clean (0001) facet of Ru, reaction NiCp2 → C10H9Ni* + H* (by C-H scission; NiCp2 = bis(cyclopentadienyl)nickel) at a full inhibitor layer of (dimethylamino)trimethylsilane (bound by SiMe3(NMe2) → SiC5H14N* + ½ H2; 1.9 per nm²), simulation cell cross-section 1.57 nm² / r2SCAN+rVV10 (remark: not checked against measurements; the inhibitors move aside, over an unknown barrier; the top may be a constrained point on the way into the layer) / saddle-point energy relative to the isolated reactants: 0.20 eV / change in transition-state energy on inhibition, inhibited minus uninhibited, most favourable site on each surface: 3.94 eV
bare Mo(110), reaction MoO2Cl2 → MoOCl2* + O* at a full inhibitor layer of CF3C2H4SH (bound by CF3C2H4SH → C3H4SF3* + ½ H2; 5.9 per nm²), less one molecule per cell,, 1.54 nm² cell / rev-vdW-DF2//r2SCAN+rVV10 (remark: not checked against measurements; the inhibitors move aside, over an unknown barrier; the reference layer relaxed to a lower form; the top may be a constrained point on the way into the layer) / saddle-point energy relative to the isolated reactants: 0.70 eV / change in transition-state energy on inhibition, inhibited minus uninhibited, most favourable site on each surface: 5.34 eV
clean (110) facet of W, reaction [C2H3O2]* + MoO2(acac)2 → acac* + [C2H3O2]MoO2(acac)* (MoO2(acac)2 = bis(acetylacetonato)dioxomolybdenum) at a full inhibitor layer of acetic acid (bound by AcOH → C2H3O2* + ½ H2; 7.4 per nm²), simulation cell cross-section 1.48 nm² / rev-vdW-DF2//r2SCAN+rVV10 (remark: not checked against measurements; a surface atom is drawn up, over an unknown barrier; from a constrained structure, not a true saddle) / saddle-point energy relative to the isolated reactants: 6.53 eV / transition-state energy relative to the adsorbed state: 7.24 eV
amorphous SiO₂ with 4.1 OH/nm², reaction O-[C3H9Si]* + AlH3(NMe3) → O-AlH2(NMe3)* + [C3H9Si]H (AlH3(NMe3) = trihydrido(trimethylamine)aluminium) at a full inhibitor layer of (dimethylamino)trimethylsilane (bound by SiMe3(NMe2) + H* → SiC3H9* + C2H7N; 2.8 per nm²), simulation cell cross-section 1.45 nm² / optB88-vdW//r2SCAN+rVV10 (remark: not checked against measurements; one patch of a glass that a learned potential made; the slab has a lower form) / saddle-point energy relative to the isolated reactants: 0.51 eV / transition-state energy relative to the adsorbed state: 1.11 eV / reaction energy from the separated reactants to the adsorbed products: -0.60 eV / reaction energy to the fully separated products, referenced to the separated reactants: -0.45 eV
amorphous HfO₂ with 6.7 OH/nm², reaction Hf(NMe2)4 → HfC8H24N4(H)* (in which the surface's O-H bond parts, with what it took from the surface in brackets; Hf(NMe2)4 = tetrakis(dimethylamido)hafnium) at a full inhibitor layer of p-toluidine (bound by toluidine + OH* → C7H8N* + H2O; 4.2 per nm²), less one molecule per cell,, simulation cell cross-section 1.19 nm² / optB88-vdW//r2SCAN+rVV10 (remark: not checked against measurements; one patch of a glass that a learned potential made) / saddle-point energy relative to the isolated reactants: -0.53 eV / transition-state energy relative to the adsorbed state: 0.65 eV / reaction energy from the separated reactants to the adsorbed products: -1.20 eV
disordered RuO2 layer on Ru(0001), with 3.8 OH per nm² (a model of ruthenium's native oxide), reaction Ru(EtCp)2 → C14H17Ru* + H* (by C-H scission; Ru(EtCp)2 = bis(ethylcyclopentadienyl)ruthenium) at a full inhibitor layer of acetic acid (bound by AcOH + OH* → C2H3O2* + H2O; 3.8 per nm²), less one molecule per cell,, 1.57 nm² cell / optB88-vdW//r2SCAN+rVV10 (remark: not checked against measurements; from a constrained structure, not a true saddle; its electronic state is in doubt; one patch of a glass that a learned potential made; the reference layer relaxed to a lower form) / saddle-point energy relative to the isolated reactants: 0.63 eV / transition-state energy relative to the adsorbed state: 1.76 eV / change in transition-state energy on inhibition, inhibited minus uninhibited, most favourable site on each surface: 1.16 eV
NiSi(010) (bare, space group Pnma, shortest axis b), reaction [C4H9S]* + Ru(tmm)(CO)3 → [C4H9S]Ru(tmm)(CO)2* + CO (Ru(tmm)(CO)3 = tricarbonyl(trimethylenemethane)ruthenium) at a full inhibitor layer of butanethiol (bound by BuSH → C4H9S* + H*; 4.4 per nm²), simulation cell cross-section 1.13 nm² / rev-vdW-DF2//r2SCAN+rVV10 (remark: not checked against measurements; a higher saddle may lie on the way; from a constrained structure, not a true saddle; the slab has a lower form) / saddle-point energy relative to the isolated reactants: 2.45 eV / transition-state energy relative to the adsorbed state: 2.93 eV
clean (111) facet of Pt, reaction Hf(NMe2)4 → Hf(NMe2)3* + NMe2* (Hf(NMe2)4 = tetrakis(dimethylamido)hafnium) at a full inhibitor layer of butanal (bound by butanal → C4H7O* + ½ H2; 5.4 per nm²), simulation cell cross-section 1.67 nm² / rev-vdW-DF2//r2SCAN+rVV10 (remark: not checked against measurements; from a constrained structure, not a true saddle; the reference layer relaxed to a lower form) / saddle-point energy relative to the isolated reactants: 3.62 eV / transition-state energy relative to the adsorbed state: 4.15 eV / change in transition-state energy on inhibition, inhibited minus uninhibited, most favourable site on each surface: 6.18 eV
bare Cu(111), reaction [C4H9S]* + Ru(chd)(CO)3 → [C4H9S]Ru(chd)(CO)2* + CO (Ru(chd)(CO)3 = tricarbonyl(1,3-cyclohexadiene)ruthenium) at a full inhibitor layer of butanethiol (bound by BuSH → C4H9S* + ½ H2; 6.1 per nm²), less one molecule per cell,, 1.48 nm² cell / r2SCAN+rVV10 (remark: not checked against measurements; from a constrained structure, not a true saddle) / saddle-point energy relative to the isolated reactants: 2.57 eV / transition-state energy relative to the adsorbed state: 3.17 eV
clean TiN (100) facet, reaction Mo(CO)6 → Mo(CO)5* + CO* at a full inhibitor layer of CF3COOH (bound by CF3COOH → C2O2F3* + ½ H2; 5.6 per nm²), less one molecule per cell,, simulation cell cross-section 1.78 nm² / rev-vdW-DF2//r2SCAN+rVV10 (remark: not checked against measurements; from a constrained structure, not a true saddle) / saddle-point energy relative to the isolated reactants: 0.77 eV / transition-state energy relative to the adsorbed state: 1.31 eV / change in transition-state energy on inhibition, inhibited minus uninhibited, most favourable site on each surface: 1.34 eV
amorphous Si₃N₄ surface with 4.3 NH₂ nm⁻² and 4.3 NH nm⁻², reaction [C2H4S2]H* + Ru(EtCp)2 → [C2H4S2]Ru(EtCp)* + EtCpH (Ru(EtCp)2 = bis(ethylcyclopentadienyl)ruthenium) at a full inhibitor layer of 1,2-ethanedithiol (bound by ethanedithiol + NH2* → C2H5S2* + NH3; 3.4 per nm²), less one molecule per cell,, simulation cell cross-section 1.16 nm² / optB88-vdW//r2SCAN+rVV10 (remark: not checked against measurements; a lower path may exist; its edge-sharing tetrahedra may be unusually reactive; one patch of a glass that a learned potential made; the reference layer relaxed to a lower form; the slab has a lower form) / saddle-point energy relative to the isolated reactants: 0.53 eV / transition-state energy relative to the adsorbed state: 1.64 eV
model of the native oxide film on cobalt, wurtzite CoO(0001) with bridging OH at a surface density of 5.7 nm⁻², reaction O-H* + Ru(tmm)(CO)3 → O-Ru(CO)3(tmm·H)* (Ru(tmm)(CO)3 = tricarbonyl(trimethylenemethane)ruthenium) at a full inhibitor layer of (dimethylamino)trimethylsilane (bound by SiMe3(NMe2) + H* → SiC3H9* + C2H7N; 2.8 per nm²), simulation cell cross-section 1.40 nm² / optB88-vdW//r2SCAN+rVV10 (remark: not checked against measurements; from a constrained structure, not a true saddle; this method nearly closes the oxide's gap) / saddle-point energy relative to the isolated reactants: 4.30 eV / transition-state energy relative to the adsorbed state: 4.81 eV / change in transition-state energy on inhibition, inhibited minus uninhibited, most favourable site on each surface: 4.14 eV
clean (110) facet of Ta, reaction Ru(tmm)(CO)3 → C7H5O3Ru* + H* (by C-H scission; Ru(tmm)(CO)3 = tricarbonyl(trimethylenemethane)ruthenium), simulation cell cross-section 1.23 nm² / optB88-vdW//r2SCAN+rVV10 (remark: r2SCAN+rVV10 missed its lab check on barriers) / saddle-point energy relative to the isolated reactants: -6.08 eV
clean TiC (100) facet, reaction Hf(NMe2)4 → C8H23HfN4* + H* (by C-H scission; Hf(NMe2)4 = tetrakis(dimethylamido)hafnium) at a full inhibitor layer of butanethiol (bound by BuSH → C4H9S* + H*; 2.5 per nm²), less one molecule per cell,, simulation cell cross-section 1.21 nm² / r2SCAN+rVV10 (remark: not checked against measurements) / saddle-point energy relative to the isolated reactants: 0.18 eV / change in transition-state energy on inhibition, inhibited minus uninhibited, most favourable site on each surface: 1.66 eV / reaction energy from the separated reactants to the adsorbed products: 0.07 eV
amorphous Al2O3 with 7.2 OH per nm², reaction O-[C3H9Si]* + InCp → O-In* + [C3H9Si]C5H5 (InCp = (cyclopentadienyl)indium) at a full inhibitor layer of (dimethylamino)trimethylsilane (bound by SiMe3(NMe2) + H* → SiC3H9* + C2H7N; 2.7 per nm²), less one molecule per cell,, 1.11 nm² cell / r2SCAN+rVV10 (remark: not checked against measurements; one patch of a glass that a learned potential made; the slab has a lower form) / saddle-point energy relative to the isolated reactants: 1.63 eV / transition-state energy relative to the adsorbed state: 2.51 eV / reaction energy from the separated reactants to the adsorbed products: 1.10 eV / reaction energy to the fully separated products, referenced to the separated reactants: 1.85 eV
Cu2O(100) with 5.6 bridging OH per nm² (a model of copper's native oxide), reaction O-[C6H11]* + Ru(EtCp)2 → O-Ru(EtCp)* + [C6H11]EtCp (Ru(EtCp)2 = bis(ethylcyclopentadienyl)ruthenium) at a full inhibitor layer of 3-hexyne (bound by hexyne + H* → C6H11*; 2.8 per nm²), 1.43 nm² cell / HSE06-D3(BJ)//r2SCAN+rVV10 (remark: not checked against measurements; from a constrained structure, not a true saddle) / saddle-point energy relative to the isolated reactants: 5.02 eV / transition-state energy relative to the adsorbed state: 5.77 eV